With r²SCAN, we obtain for Pt6AuAl (space group P4/mmm) a plasma frequency of 5.69 eV, a root-mean-square Fermi velocity of 4.36 ×10⁵ m/s, a ρ0λ product of 7.27 ×10⁻¹⁶ Ω m², a minimum plasma frequency of 5.35 eV, a max. plasma freq. of 5.85 eV and a ρλ product along the best axis of 7.05 ×10⁻¹⁶ Ω m².

Calculations on monoclinic K5Mn2S6 (space group #15) with r2SCAN+rVV10 yield a magnetic moment of 0.00 Bohr magnetons per atom.

Calculations on tetragonal CuGaSiSe4 (space group #82) with r²SCAN yield an energy separation between the two highest valence bands of 0.00 eV.

Calculations on tetragonal MgCrSn4 (space group #140) with r²SCAN yield a magnetic moment of 0.00 Bohr magnetons per atom.

With r2SCAN+rVV10, we obtain for monoclinic InPa2Se6 (space group #12) a calculated band gap Eg of 0.00 eV.

Calculations on orthorhombic Cs2Be3S4 (space group #72) with r²SCAN yield an energy above the hull (EAH) of 3 meV/atom, an atomisation energy per atom of 4.02 eV/atom and a crystallographic density Dx of 3.58 g/cm3.

Calculations on MgZr2Co2 (space group P4/mbm) with r²SCAN yield a real part of the dielectric function at 633 nm of 2.5 and an imaginary part of the relative permittivity at 633 nm of 25.

With r²SCAN, we obtain for tetragonal Ta4CoSi (space group #97) an elastic tensor component C11 of 364 GPa, an elastic tensor component C12 of 179 GPa, an elastic tensor component C13 of 147 GPa, an elastic tensor component C33 of 378 GPa, an elastic tensor component C44 of 116 GPa and an elastic tensor component C66 of 127 GPa.

Calculations on FePdF6 (space group R-3) with r2SCAN+U yield an elastic tensor component C11 of 63.8 GPa, an elastic tensor component C12 of -2.3 GPa, an elastic tensor component C13 of 33.3 GPa, an elastic tensor component C33 of 94.4 GPa, an elastic tensor component C44 of 48.4 GPa and an elastic tensor component C14 of -23.3 GPa.

Calculations on monoclinic RbTl2PaSe4 (space group #10) with r2SCAN+rVV10 yield a conduction-band effective mass of 4.00 m₀.

With r2SCAN+SOC, we obtain for tetragonal Ag4SiP8 (space group #88) a r2SCAN band gap with spin-orbit coupling of 1.23 eV.

With r²SCAN, we obtain for monoclinic TlVO2(SO4)·3H2O (space group #4) an elastic tensor component C46 of -1.8 GPa.

With r²SCAN, we obtain for NiP (space group Pbca) a mean interband ε″ (800–2500 nm) of 44.

Calculations on YCuSe2 (space group Pnma) with r²SCAN yield an average net Bader charge per Y atom of 1.95 e, an average net Bader charge per Cu atom of 0.39 e and an average net Bader charge per Se atom of -1.17 e.

With r2SCAN+rVV10, we obtain for triclinic C11H18CdO10 (space group #2) a conduction-band effective mass of 3.80 m₀.

Calculations on trigonal nickel gallium sulfide (space group #164) with r2SCAN+rVV10 shifted to the HSE06 gap yield a calculated absorption onset relative to the band gap of 0.54 eV, an E_onset (direct absorption, α = 10/μm) of 2.96 eV, a direct absorption coefficient at 589 nm of 0.029 per μm and an ideal PCE at 0.5 μm absorber thickness (direct transitions only) of 9.5 %.

With r2SCAN+rVV10, we obtain for hexagonal SrCeAs2 (space group #194) a mean atoms-in-molecules (AIM) basin volume for Sr of 20.5 Å3, a mean atoms-in-molecules (AIM) basin volume for Ce of 20.7 Å3 and a mean atoms-in-molecules (AIM) basin volume for As of 36.1 Å3.

With r²SCAN, we obtain for orthorhombic K2Bi(IO3)5 (space group #39) a hole effective mass along [001] of 1.7 m₀, a mh* along b of 2.7 m₀ and an effective mass of holes in the a direction of 7.0 m₀.

With r²SCAN, we obtain for orthorhombic Zr6CoPt2 (space group #38) a calculated band gap Eg of 0.00 eV.

Calculations on La2Si3O9 (space group P63/m) with r²SCAN yield an average net Bader charge per La atom of 2.27 e, an average net Bader charge per Si atom of 3.32 e and an average net Bader charge per O atom of -1.61 e.

With r²SCAN, we obtain for monoclinic NaMgZn2F8 (space group #12) a calculated band gap Eg of 0.00 eV.

With r²SCAN, we obtain for tetragonal Ni2PtSi (space group #123) a product of resistivity and electron mean free path along the least favourable axis of 23.4 ×10⁻¹⁶ Ω m².

With r²SCAN, we obtain for orthorhombic La3Cu9In2 (space group #71) a smallest copper–copper separation d_min of 2.54 Å, a minimum copper–indium bond distance d_min of 2.67 Å and a minimum lanthanum–copper bond distance d_min of 3.00 Å.

With r²SCAN, we obtain for tetragonal La2Ni3RuGa4 (space group #115) an elastic tensor component C11 of 170 GPa, an elastic tensor component C12 of 77.0 GPa, an elastic tensor component C13 of 89.0 GPa, an elastic tensor component C33 of 153 GPa, an elastic tensor component C44 of 42.0 GPa and an elastic tensor component C66 of 32.3 GPa.

Calculations on tetragonal ZrRuAl2 (space group #123) with r²SCAN yield a plasma frequency of 5.13 eV, a root-mean-square Fermi velocity of 4.77 ×10⁵ m/s, a ρ0λ product of 9.71 ×10⁻¹⁶ Ω m², a minimum plasma frequency of 4.62 eV, a max. plasma freq. of 5.36 eV and a ρλ product along the best axis of 8.94 ×10⁻¹⁶ Ω m².

With r²SCAN, we obtain for tetragonal SrRhPdGa2 (space group #119) a size of the Ga NMR quadrupolar coupling CQ of 9.38 MHz and a position of the highest-frequency peak in the gallium NQR spectrum of 4.71 MHz.

With r²SCAN, we obtain for Sc2HfN3 (space group P-3m1) a minimum hafnium–nitrogen bond distance d_min of 2.24 Å and a minimum scandium–nitrogen bond distance d_min of 2.24 Å.

Calculations on monoclinic La15Ni8O32 (space group #8) with r2SCAN+U yield a Fermi-level DOS projected onto La 5d orbitals (per eV per La atom) of 0.004, a Fermi-level DOS projected onto La 4f orbitals (per eV per La atom) of 0.004, a Fermi-level DOS projected onto Ni 3d orbitals (per eV per Ni atom) of 0.17 and a Fermi-level DOS projected onto O 2p orbitals (per eV per O atom) of 0.087.

Calculations on orthorhombic Ba3Mg4Ge4 (space group #71) with r²SCAN yield a volume per atom of 26.5 Å^3/atom.

With r²SCAN, we obtain for trigonal MgAgAu2Zn2 (space group #164) a number of 4d electrons per silver atom in filled states of 9.9, a band center ε_4d − EF of occupied Ag states of -5.17 eV, a number of 5d electrons per gold atom in filled states of 9.8, a band center ε_5d − EF of occupied Au states of -5.03 eV, a number of 3d electrons per zinc atom in filled states of 10 and a band center ε_3d − EF of occupied Zn states of -7.70 eV.

Calculations on cubic NaRa2AmO6 (space group #225) with r²SCAN yield an energy above the hull (EAH) of 7 meV/atom, an atomisation energy per atom of 4.76 eV/atom, a crystallographic density Dx of 8.45 g/cm3 and a formation energy with SOC of -2.558 eV/atom.

Calculations on orthorhombic Ce2BiCuS5 (space group #62) with r²SCAN yield a magnitude of the Ce spin magnetic moment with spin-orbit coupling of 0.98 μB and a total spin moment (SOC included) of 1.98 μB per formula unit.